Calculated properties

formula & system & theory & remark & result \\
\hline
hydroxylated α-cristobalite SiO₂(101) (single silanols, 4.9 OH/nm²) & N atom (in C6H20HfN3O3Zr; bonded to 2 C and Hf; accepting an H bond from O; one of 3 alike) of the adsorbed product of the step Zr-O-H* + Hf(NMe2)4 → Zr-O-Hf(NMe2)3* + HNMe2 (earlier: ZrCl4 binds at O-H and loses Cl as HCl, then H2O replaces the grafted group's Cl with OH, releasing HCl (three times)), at a coverage of 0.61/nm² & HSE06 ΔSCF on r2SCAN+rVV10 geometries & not checked against measurements; the product may have lower forms & N 1s BE shift from N attached to 2 C and one Hf in TDMAHf vapor 0.05 eV \\
β-Si3N4(0001) with 6.0 NH2 and 6.0 NH per nm² & N atom (in C6H18HfN3; bonded to 2 H and Hf; accepting an H bond from N) of the adsorbed product of the step N-Hf(NEtMe)3* + NH3 → N-Hf(NH2)(NEtMe)2* + HNEtMe (earlier: Hf(NEtMe)4 binds at N-H and loses NEtMe as HNEtMe), coverage 0.67 per nm² & r2SCAN ΔSCF on r2SCAN+rVV10 geometries & not checked against measurements; the product may have lower forms & N 1s chemical shift referenced to the nitrogen atom bonded to 3 H in the free NH₃ molecule -4.29 eV; N 1s initial-state shift vs. N bound to 3 H in NH₃(g) -1.63 eV; N 1s BE shift due to final-state effects, referenced to N with 3 bonded H neighbors in NH₃ vapor -2.66 eV \\